formula  case  method  remark  result
interstitial O in amorphous InGaZnO4 (cooled at 3 K/ps)  at a site where it rests at charge 0 as a peroxide ion, with O bonded to Zn at 2.05 Å, In at 2.24 Å, In at 2.26 Å, and O bonded to In at 2.13 Å, In at 2.17 Å  HSE06 (relaxed in HSE06)  a learned potential made the glass; not checked against measurements, and a related check on crystals missed; one site in one model; includes a lasting rearrangement of the glass  U_eff -1.04 eV
C_Si near the 4H-SiC(1-100)/SiO2 interface  in 4H-SiC, 2.0 Å from interface 1, site coordinated by 4 C  HISS  one site in one model; the same calculation in HSE06 missed its lab check  effective correlation energy U (negative for negative-U behavior), charge state 0 2.60 eV; effective correlation energy U (negative for negative-U behavior), charge state -1 0.63 eV